Computed values

At the LAK on r²SCAN geometries level, an O atom (bonded to 2 In and 1 Ga; to 2 In, 1 Ga and 1 Zn without the defect; 3.70 Å from the defect) at an O vacancy (charge +2; the missing O was bonded to 1 In and 2 Ga; nearest metals Ga at 2.0 Å, In at 2.1 Å, In at 2.8 Å, Ga at 3.0 Å and Ga at 3.1 Å) in amorphous InGaZnO4 (cooled at 270 K/ps) (remark: such values missed their lab check; a learned potential made the glass) shows a quadrupole coupling C_Q of ¹⁷O of 4.35 MHz.
According to rev-vdW-DF2, Hf in place of one Si atom 5.0 Å below the Si/Ti-terminated TiSi(210) surface (axes b < c < a) (remark: this method missed its lab check on pure metals) has a substitution energy (Hf taken from solid Hf, Si returned to solid Si) of 3.39 eV.
At the LAK on r²SCAN geometries level, an O atom (bonded to 3 Ga at 1.81 to 1.97 Å) in amorphous InGaZnO_x (In/Ga/Zn molar ratio 1/4/1) (defect-free, quenched sample 3) (remark: such values missed their lab check; a learned potential made the glass) shows a quadrupole coupling C_Q of ¹⁷O of 3.37 MHz.
At the LAK ΔSCF on r²SCAN geometries level, a hydroxyl's O at interstitial H (charge +1) in amorphous InZnO_x (In/Zn = 1/3) (remark: a learned potential made the glass; some sites include a lasting rearrangement of the glass) shows a scatter (1σ) of the core-level O 1s binding-energy shift (over 31 sites) of 0.44 eV.
At the transition-state theory on PBEsol level, a single W adatom at a close-packed step of V(110) (remark: the same calculation in r2SCAN+rVV10 missed its lab check on barriers; the adatom is metastable, as it's lower once it enters or rearranges the surface) shows a rate per path of hopping on the terrace (25 °C) of 8.4e+06 s⁻¹, a rate per path of hopping on the terrace (100 °C) of 9.7e+07 s⁻¹, a rate per path of hopping on the terrace (250 °C) of 1.6e+09 s⁻¹ and a rate per path of hopping on the terrace (400 °C) of 7.4e+09 s⁻¹.
At the RPBE//r²SCAN+rVV10 level, the etch step (*N)2(*NH)SiH + HCl(g) → (*N)(*NH)SiHCl + *NH (HCl breaking the Si-N back bond (to *N)) on β-Si₃N₄(0001) with surface Si-H and NH densities of 6.0 and 6.0 nm⁻² (1.50 nm² cell) (remark: not checked against measurements) shows an adsorption energy before reaction (negative if bound) of -0.05 eV, a reaction energy (from the separated reactants to the product) of 1.26 eV and a reaction energy (from the separated reactants to the product, at the best site found) of 0.35 eV.
At the DFT (r2SCAN) level, Ru at the coincidence interface of Mo(110) with Ti(0001) (one solute atom per 1.05 nm², matched at 15:14 surface cells, rotated by 0.4°, Ti strained by 1.4% and -0.6%) (remark: not checked against measurements; an idealized interface, with no sites tried inside the Ti; the partner has distorted; may depend strongly on the coverage) shows a segregation energy from a substitutional site in bulk Mo (negative if bound) (most stable site) of -2.52 eV.
According to PBEsol ΔSCF on r²SCAN+rVV10 geometries, a Ga atom (in C4H10Ga; bonded to 2 C, and to 2 O of the surface) of reacted GaEt3 (split into C4H10Ga (on O) and C2H5CuO (with CuO from the slab, with no bond to the surface)) on clean (111)-oriented Cu₂O surface (coverage 0.81 per nm²) (remark: not checked against measurements; another termination may be more stable; the surface is metastable, as it has a lower form; includes a rearrangement of the slab; other products may be lower) has a core-level Ga 2p3/2 binding-energy shift (relative to Ga bonded to 3 C in gaseous GaEt3) of -0.90 eV.
According to DD-PBE0 on HSE06 geometries, the H–Si complex (Hᵢ–Si_{Ge}) in Ge (at the measured lattice, charge 0, spin 1/2, about C3v symmetry, nucleus: Si with 1 H at 1.59 Å and 3 Ge at 2.37 to 2.38 Å, part of the defect, 3.32 Å from the atom with the most spin) (remark: this charge is never the stable one; probably depends on the cell's size; the isotropic part lacks core polarization) has an isotropic ²⁹Si hyperfine coupling a of -82.4 MHz and an axial ²⁹Si hyperfine coupling b (A∥ = a + 2b) of -11.3 MHz.
According to DD-PBE0, the Cl dopant at the O site of amorphous Ga-Zn-O with cation ratio Ga:Zn = 1:1 (at an O site originally bonded to Ga at 1.83 Å, Ga at 1.84 Å, Zn at 1.98 Å) (remark: a learned potential made the glass; not checked against measurements; one site in one model; one of its charges may have a lower form; the ion has left its site, so it's more like an interstitial near a neutral vacancy; includes a lasting rearrangement of the glass) has a transition level below conduction band (+1/-1) of 0.52 eV.
According to harmonic transition-state theory on rev-vdW-DF2, hydrogen transfer from SiH₃Br* to the Sc/Si-terminated ScSi(010) surface (c < a < b axis convention) to give SiH₂Br* and H* (remark: this method missed its lab check on barriers; it probably has a faster way to split; no saddle was found on the path) has a log10 of the reaction probability per collision from the gas (300 °C) of 0.0.
At the r²SCAN molecular dynamics level, one impact of a neutral 25 eV Kr atom on initially bare Si(100), with buckled dimers (p(2×2)), after adding 10.2 Cl per nm² (incident along the normal, aimed at a point 0.1 Å from the highest Si atom, on a line that passes 1.85 Å from Cl 1.0 Å above the top and 0.10 Å from Si at the top, slab at 0 K, depths below the host's highest atom, negative above it) (remark: one trajectory, not a mean) shows a gain in potential energy (at 77.1 fs) of 13.86 eV, a gain in potential energy (at 119.1 fs) of 13.30 eV, a gain in potential energy (at 245.1 fs) of 14.13 eV, a gain in potential energy (at 371.1 fs) of 12.68 eV, a gain in potential energy (at 497.1 fs) of 10.11 eV and a gain in potential energy (at 623.1 fs) of 8.51 eV.
At the r²SCAN+rVV10//rev-vdW-DF2 level, Ti(N(CH3)2)2Cl2 adsorbed on Si/Ti-terminated C54-TiSi2(131) (axes a < b < c) (remark: the same calculation in rev-vdW-DF2 missed its lab check on binding energies) shows a harmonic free energy of adsorption at 10 Pa (200 °C) of -1.82 eV, a harmonic free energy of adsorption at 10 Pa (300 °C) of -1.46 eV and a harmonic free energy of adsorption at 10 Pa (400 °C) of -1.11 eV.
According to DD-r²SCAN, the P–Mg complex (P_{Si}–Mg_{Si}) in alpha-quartz SiO₂ (P3₂21, No. 154) (in its lowest form at each charge) (remark: the supercell may bias an open shell's anisotropy; not checked against measurements) has a slope of the formation energy with tensile biaxial strain in the (001) plane (charge 0) of -44 meV/%, a slope of the formation energy with tensile strain under uniaxial stress along [100] (charge 0, minimum over orientations) of -51 meV/% and a slope of the formation energy with tensile strain under uniaxial stress along [100] (charge 0, maximum over orientations) of 28 meV/%.
At the r²SCAN+rVV10 level, the reaction InCl(g) → InCl* (adsorption of a growth species) on clean AlAs(001)-c(4×4)β (1.28 nm² cell) (remark: a bond of the slab itself opens) shows a shortest bond from the adsorbed In to the surface's As of 2.75 Å, a Hirshfeld charge of the adsorbed In atom of 0.28 e and a Hirshfeld charge of the adsorbed Cl atom of -0.28 e.
According to DD-r²SCAN, N on O's site next to P on Si's site in HfSiO4 (I41/amd) (in its lowest form at each charge) (remark: not checked against measurements) has a relaxation volume (charge -2, Fermi level at the valence band top) of 8.0 Å³, a relaxation volume (charge -2, Fermi level at the conduction band bottom) of 0.2 Å³, a slope of the formation energy with tensile biaxial strain in the (001) plane (charge -2, Fermi level at the valence band top) of -47 meV/%, a slope of the formation energy with tensile strain under uniaxial stress along [100] (charge -2, Fermi level at the valence band top, minimum over orientations) of -26 meV/% and a slope of the formation energy with tensile strain under uniaxial stress along [100] (charge -2, Fermi level at the valence band top, maximum over orientations) of -19 meV/%.